Simulation summary

Compound; Case; Functional; Remark; Core-level C 1s binding-energy shift (relative to C bonded to H, O and 2 C in gaseous VO(OiPr)3) [eV]; Initial-state part of the C 1s shift (relative to C bonded to H, O and 2 C in gaseous VO(OiPr)3) [eV]; Final-state (screening) part of the C 1s shift (relative to C bonded to H, O and 2 C in gaseous VO(OiPr)3) [eV]
silanol-terminated SiO2 (α-cristobalite, (101) face) with 4.9 single ≡Si–OH sites per nm²; "C atom (in C3H8O3V; bonded to H, O and 2 C) of the adsorbed product of the step O-VO(OiPr)2* + H2O → O-VO(OH)(OiPr)* + iPrOH (earlier: VO(OiPr)3 binds at O-H and loses OiPr as iPrOH), coverage 0.61 per nm²"; r2SCAN ΔSCF on r2SCAN+rVV10 geometries; "not checked against measurements; the product may have lower forms"; 0.23; 0.71; -0.48